First-principles data

orthorhombic Ca2BiTaO6 [Pmm2, no. 25] by r2SCAN+rVV10 -> heat of formation -2.6 eV/atom
4H-carborundum [P63mc, no. 186], P63mc starting geometry (form 2) by GFN1-xTB (tight binding) -> total-energy difference E − E_P3m1 9.04 meV atom⁻¹
cubic ZrO2 [Fm-3m] by DFT-r2SCAN -> softest optical mode frequency at q = 0 (negative if unstable) 244.4 cm-1
SrMnSi2O7 [Cmcm] by DFT-r2SCAN -> magnetization M 0.3 μB per atom
hexagonal WMoN2 [P63/mmc, no. 194], +3% uniaxial strain parallel to [1-100] by DFT (LDA) -> density of states within about 0.2 eV of the Fermi energy 0.367 states/eV per atom, axial stress under uniaxial loading (tensile positive) 15.25 GPa
monoclinic In3Ag5O4 [Cm, no. 8] by DFT-PBEsol (remark: doubtful: the gap is so narrow that the bands may be crossed or inverted) -> calculated energy band gap 0.0 eV
cubic Ca2La [Fd-3m, no. 227] by PET-OMAD-S (machine-learned potential) -> softest optical mode frequency at q = 0 (negative if unstable) 41.48 cm-1
monoclinic SnGeO4 [P2/c, no. 13], (001) plane strained biaxially by -2% by DFT-PBE -> CBM effective mass 0.18 m_e